With r2SCAN + spin-orbit coupling, we obtain for intermetallic CoPd7 (Fm-3m) a spin magnetisation of 0.48 T.
With r2SCAN + spin-orbit coupling, we obtain for the lanthanum iron silicide LaFe10Si2 (Immm) a spin magnetisation of 1.63 T.
With r2SCAN + spin-orbit coupling, we obtain for GdYP2O8 (I-4m2) a spin magnetisation of 0.56 T.
Calculations on TiVCo (Cmcm) with r2SCAN + spin-orbit coupling yield a spin magnetisation of 0.24 T.
Calculations on MnRhCuSn (F-43m) with r2SCAN + spin-orbit coupling yield a spin magnetisation of 0.81 T.
With r2SCAN + spin-orbit coupling, we obtain for intermetallic MnCu2Al3 (P4/mmm) a spin magnetisation of 0.43 T.
With r2SCAN + spin-orbit coupling, we obtain for the calcium cobalt germanide CaCo5Ge3 (Cmcm) a spin magnetisation of 0.51 T.
With r2SCAN + spin-orbit coupling, we obtain for intermetallic BaRh2 (Fd-3m) a spin magnetisation of 0.11 T.
With r2SCAN + spin-orbit coupling, we obtain for FeRuIrSi (F-43m) a spin magnetisation of 1.04 T.
With r2SCAN + spin-orbit coupling, we obtain for ScTi2Mn9 (R-3m) a spin magnetisation of 0.43 T.
With r2SCAN + spin-orbit coupling, we obtain for intermetallic Ti2FeAl (P4/mmm) a spin magnetisation of 0.07 T.
With r2SCAN + spin-orbit coupling, we obtain for intermetallic HfFe4Au (F-43m) a spin magnetisation of 1.28 T.
Calculations on the niobium chromium nitride Nb3Cr3N (Fd-3m) with r2SCAN + spin-orbit coupling yield a spin magnetisation of 0.08 T.
Calculations on Mn2CuSe2S2 (F-43m) with r2SCAN + spin-orbit coupling yield a spin magnetisation of 0.62 T.
With r2SCAN + spin-orbit coupling, we obtain for the nickel rhodium selenide Ni8RhSe8 (Fm-3m) a spin magnetisation of 0.11 T.
Calculations on the silver chromium tin selenide AgCr4SnSe8 (F-43m) with r2SCAN + spin-orbit coupling yield a spin magnetisation of 0.43 T.
Calculations on Co10SnB3 (Fm-3m) with r2SCAN + spin-orbit coupling yield a spin magnetisation of 0.92 T.
Calculations on inverse Heusler CoFe2Ti with r2SCAN + spin-orbit coupling yield a spin magnetisation of 1.20 T.
With r2SCAN + spin-orbit coupling, we obtain for InCr2Te4 (Fd-3m) a spin magnetisation of 0.39 T.
With r2SCAN + spin-orbit coupling, we obtain for intermetallic MnPd7 (Fm-3m) a spin magnetisation of 0.67 T.
With r2SCAN + spin-orbit coupling, we obtain for the lithium copper manganese selenide LiCu3MnSe4 (P-43m) a spin magnetisation of 0.19 T.
Calculations on intermetallic VZn6 (Fm-3m) with r2SCAN + spin-orbit coupling yield a spin magnetisation of 0.19 T.
With r2SCAN + spin-orbit coupling, we obtain for HfNi4Ir (F-43m) a spin magnetisation of 0.26 T.
Calculations on intermetallic CrCu7 (Fm-3m) with r2SCAN + spin-orbit coupling yield a spin magnetisation of 0.52 T.
Calculations on Cu2Sb-type Mn2Sb with r2SCAN + spin-orbit coupling yield a spin magnetisation of 0.18 T. In experiments on it, the saturation magnetisation is 0.29 T (tetragonal Fe2As type, 298 K).
Calculations on intermetallic Sc6Mn2Zn (Immm) with r2SCAN + spin-orbit coupling yield a spin magnetisation of 0.26 T.
Calculations on MnFe3Co4 (Im-3m) with r2SCAN + spin-orbit coupling yield a spin magnetisation of 2.40 T.
Calculations on intermetallic Zr2FeIn (P4/mmm) with r2SCAN + spin-orbit coupling yield a spin magnetisation of 0.14 T.
Calculations on ScTiFe4 (F-43m) with r2SCAN + spin-orbit coupling yield a spin magnetisation of 0.95 T.
With r2SCAN + spin-orbit coupling, we obtain for the zirconium manganese arsenide Zr5MnAs3 (P6_3/mcm) a spin magnetisation of 0.13 T.
Calculations on intermetallic MnPd2Cu (Fm-3m) with r2SCAN + spin-orbit coupling yield a spin magnetisation of 0.96 T.
Calculations on intermetallic FeZn3 (Pm-3m) with r2SCAN + spin-orbit coupling yield a spin magnetisation of 0.49 T.